tetragonal YRhAl5 (P4/mmm, no. 123), neutral rhodium-site vacancy, 56-atom cell / PBEsol (remark: doubtful) / D(E) averaged from about 0.4 eV below to about 0.4 eV above EF: 0.271 states/eV per atom
K2Cr2O7 (C2/c), neutral Cr vacancy, 44-atom cell / r²SCAN / net magnetic moment of the simulation cell (spin only): 6 Bohr magnetons / highest spin magnetic moment among all atomic sites: 1.707 Bohr magnetons
monoclinic ordered Sn0.4Si0.2Ge0.4(100) surface (C2/m, no. 12), 9.4 Å film / PBEsol / vacuum work function: 4.24 eV
Sc4GaC2Bi (P-6m2), (11-20) surface, 5.0 Å film / LDA / calculated bandgap: 0.00 eV
cubic ordered Ba0.5Sr0.5Mg2 (F-43m, no. 216), neutral strontium self-interstitial, 24-atom cell / SCAN+rVV10 / D(E) averaged from about 0.4 eV below to about 0.4 eV above EF: 0.739 states/eV per atom
monoclinic ordered MgSe0.5S2.5 (C2/c, no. 15) / PBEsol / ΔEf: -0.52 eV per atom
orthorhombic HgSe(100) surface (Pmmn, no. 59), 6.5 Å film / HSE06 / calculated smallest valence-to-conduction band gap at the same k-point: 1.420 eV; vs observed: bulk HgSe (F-43m): band gap = 0.0 eV (zero-gap material)
cubic Ti6Pt7Al16 (Fm-3m, no. 225), substitutional zirconium impurity at the titanium site, 1 in 6 / r²SCAN+SOC (remark: doubtful: it includes the strain energy of another functional's geometry) / energy of substitution: -0.54 eV